Computed values

According to HSE06, substitutional Pd on the Al site (Pd_Al) in wurtzite AlN (charge -2, spin 1/2, about Cs symmetry, nucleus: Al with 4 N at 1.82 to 1.92 Å, 3.09 Å from the atom with the most spin) (remark: the isotropic part lacks core polarization) has a ²⁷Al principal hyperfine constant A_ii (smallest in magnitude) of -4.13 MHz, a ²⁷Al principal hyperfine constant A_ii (middle in magnitude) of -5.32 MHz and a largest-magnitude principal component of A(²⁷Al) of -6.11 MHz. According to HSE06, Hf on Al's site next to a vacancy of O in θ-Al2O3 in C2/m (charge 0, spin 1/2, on the Al site with 6 O at a mean 1.93 Å and the O site with 3 Al at a mean 1.79 Å, about Cs symmetry, nucleus: Al with 3 O at 1.78 to 1.83 Å, 2.86 Å from the atom with the most spin, mean of 2 alike) (remark: the isotropic part lacks core polarization) has a ²⁷Al principal hyperfine constant A_ii (smallest in magnitude) of 184 MHz, a ²⁷Al principal hyperfine constant A_ii (middle in magnitude) of 192 MHz and a largest-magnitude principal component of A(²⁷Al) of 233 MHz.